Formula & Symmetry & System & Theory & Remark & Result \\
\hline
diamond-cubic Ge & Fd-3m & Si on Ge's site next to interstitial F, at the measured lattice, charge +1, atom: F with 1 Si at 1.69 Å and 1 Ge at 1.99 Å, part of the defect & HSE06 ΔSCF on r2SCAN geometries & such values missed their lab check, which had only other elements; one k-point can split like atoms by about 0.3 eV & F 1s binding energy minus that of interstitial fluorine in charge state -1 4.97 eV \\
0.25 ML O(hcp)/Ru(0001)-(2×2) & - & F atom (bonded to 2 Ru of the surface) of reacted hexafluorobutadiene (split into F (on Ru) and C4F5 (on O and Ru)), 0.99 nm⁻² coverage & r2SCAN ΔSCF on r2SCAN+rVV10 geometries & not checked against measurements; other products may be lower & F 1s CLS w.r.t. C-bound F in C$_4$F$_6$(g) (heavy-neighbour distance 1.31 Å, adsorbate-free surface WF added) -6.68 eV; initial-state part of the F 1s shift (relative to F bonded to C in gaseous C4F6, 1.31 Å from its heavy neighbour, after adding the adsorbate-free surface's work function) -2.47 eV; final-state (screening) part of the F 1s shift (relative to F bonded to C in gaseous C4F6, 1.31 Å from its heavy neighbour, after adding the adsorbate-free surface's work function) -4.21 eV \\
monoclinic HfO2 & P21/c & S on O's site next to interstitial F, charge +1, on the O site with 3 Hf at 2.04 to 2.14 Å, atom: F with 3 Hf at 2.16 to 2.44 Å, 5 O at 2.36 to 2.75 Å and 1 S at 2.58 Å, part of the defect & r2SCAN ΔSCF & such values missed their lab check, which had only other elements & F 1s core-level binding energy shift relative to substitutional F on the O site in charge state +1 -1.34 eV; initial-state contribution to the F 1s core-level shift relative to substitutional F on the O site in charge state +1 -1.05 eV; F 1s XPS shift due to final-state effects (referenced to fluorine substituting for oxygen in the +1 charge state) -0.29 eV \\
clean NiSi(010) (Pnma setting, b the shortest axis) & - & F atom (bonded to W; F-W 1.83 Å; one of 2 alike) of intact adsorbed WF6, 0.89 nm⁻² coverage & PBEsol ΔSCF on r2SCAN+rVV10 geometries & not checked against measurements; the thin slab distorts; the surface is metastable, as it has a lower form; partly dissociated, with a bond stretched by over 18%; at best metastable, as a reacted form is lower & BE(F 1s) + Φ(adsorbate-free surface) − BE(F 1s, F bonded to W in WF$_6$ gas) -3.44 eV \\
a-Al$_2$O$_3$ with OH coverage of 7.2 nm⁻² & - & F atom (bonded to Ta, and to Al of the surface) of intact adsorbed TaF5, 0.90 nm⁻² coverage & HSE06 ΔSCF on r2SCAN+rVV10 geometries & not checked against measurements; one small patch, and a learned potential made the glass; the surface is metastable, as it has a lower form; a bond of the surface opens & F 1s XPS chemical shift with respect to the F atom of gas-phase TaF$_5$ that is bound to Ta and lies 1.88 Å from its non-hydrogen neighbour -2.38 eV \\
quartz (silica) & P3$_2$21 & F$_{\mathrm{O}}$–F$_{\mathrm{i}}$ center, charge 0, atom: F with 1 Si at 1.59 Å, part of the defect, the higher in binding energy of 2 such & HSE06 ΔSCF on r2SCAN geometries & such values missed their lab check, which had only other elements & F 1s core-level binding energy shift relative to substitutional F on the O site in charge state +1 -3.76 eV \\
bare (111)-oriented iridium surface & - & F atom (bonded to Si; one of 2 alike) of intact adsorbed SiF2, 0.98 nm⁻² coverage & RPBE ΔSCF on r2SCAN+rVV10 geometries & not checked against measurements & BE(F 1s) + Φ(adsorbate-free surface) − BE(F 1s, F bonded to Si in SiF$_2$ gas) -2.73 eV \\
InGaZnO$_4$ (amorphous, bare surface) & - & F atom (bonded to Ga of the surface; F-surface Ga 1.74 Å) of reacted XeF2 (split into Xe (on Zn) and 2 × F (on Ga)), 0.86 nm⁻² coverage & PBEsol ΔSCF on r2SCAN+rVV10 geometries & not checked against measurements; one small patch, and a learned potential made the glass; other products may be lower & ΔE$_B$(F 1s) relative to Xe-bonded F in XeF$_2$ gas -1.28 eV \\